Computed values

Formula, Symmetry, System, Theory, Frequency of the lowest Γ-point optical mode (negative values denote imaginary frequencies) [1/cm]
CaGaAlS4, P4/nbm, in the unit cell of SrGaAlS4, r2SCAN, 58.97